| formula | space group | case | method | remark | result |
|---|---|---|---|---|---|
| Hf₂RhAu₃ | P4mm, no. 99 | neutral Rh vacancy (VRh), supercell of 24 atoms | DFT-LDA | - | density of states within about 0.4 eV of the Fermi level 0.419 states/eV per atom |
| Co₂CuAl₂ | R-3m, no. 166 | - | r²SCAN+rVV10 | - | density of states within about 0.4 eV of the Fermi level 0.583 states/eV per atom; spin polarisation near the Fermi level -39.73 %; largest spin moment on one atom 1.599 μB |
| Cu₇BiO₁₂ | Im-3, no. 204 | neutral Bi antisite on the Cu site (BiCu) (4-fold site), supercell of 40 atoms | r²SCAN | - | density of states within about 0.4 eV of the Fermi level 0.349 states/eV per atom |
| Sc5Ge3 | P63/mcm | - | SOGGA11 | - | density of states within about 0.4 eV of the Fermi level 0.681 states/eV per atom |
| LaAu6Si2 | P4/mmm | Ga substituting for Si, 1 in 8 | GGA-PBEsol | - | density of states within about 0.4 eV of the Fermi level 0.331 states/eV per atom |
| Zr₃Ti₄NiSi₈ | Pm, no. 6 | - | DFT-LDA | - | density of states within about 0.4 eV of the Fermi level 0.493 states/eV per atom |
| Mg₃Zn₂Sn | P4/mmm, no. 123 | neutral Zn antisite on the Sn site (ZnSn), supercell of 54 atoms | vdW-DF3-opt1 | - | density of states within about 0.4 eV of the Fermi level 0.360 states/eV per atom |
| Bi₃SeS₃ | P2₁/m, no. 11 | Cl substituting for Se (ClSe), 1/4 substitution | HSE | doubtful | density of states within about 0.4 eV of the Fermi level 0.183 states/eV per atom |
| Ti₂VMo₅N₄ | Pmm2, no. 25 | - | DFT-LDA | - | density of states within about 0.4 eV of the Fermi level 0.567 states/eV per atom |
| FeCo7Pd4 | P3m1 | - | vdW-DF-cx | - | density of states within about 0.4 eV of the Fermi level 1.086 states/eV per atom; spin polarisation near the Fermi level -54.05 %; largest spin moment on one atom 2.484 μB |
| WMo2Al8 | C2/m | - | HSE | - | density of states within about 0.4 eV of the Fermi level 0.093 states/eV per atom |
| Mg14AlSn | P312 | neutral Mg vacancy (next to 1 Al, 10 Mg and 1 Sn), 48-atom cell | r²SCAN | - | density of states within about 0.4 eV of the Fermi level 0.415 states/eV per atom |
| BaPtPd2 | C2/m | neutral Pd vacancy, 36-atom cell | r²SCAN+rVV10 | - | density of states within about 0.4 eV of the Fermi level 0.615 states/eV per atom |
| Zr₃Ti₂Sb₃ | P6₃/mcm, no. 193 | - | HISS | - | density of states within about 0.4 eV of the Fermi level 0.605 states/eV per atom |
| Ta₂CrFe₂Ru | C2/m, no. 12 | - | GGA-PBEsol | - | density of states within about 0.4 eV of the Fermi level 1.206 states/eV per atom; spin polarisation near the Fermi level -8.74 %; largest spin moment on one atom 0.737 μB |
| ThSi2-type yttrium disilicide | - | - | HISS | - | density of states within about 0.4 eV of the Fermi level 0.314 states/eV per atom |